## orthorhombic Pd2In (Pnma, no. 62)
r²SCAN+SOC results
remark: not checked against measurements
squared Drude plasma frequency (ħω_p)² along a: 12.8 eV²
(ħω_p,b)²: 27.5 eV²
(ħω_p,c)²: 40.5 eV²

## monoclinic Ni3Sn4 (C2/m, no. 12)
RPBE results
remark: not checked against measurements
xx component of the squared Drude plasma energy, along a: 17.0 eV²
square of the intraband plasma energy, yy component along the b axis: 29.5 eV²
square of the intraband plasma energy, zz component: 18.2 eV²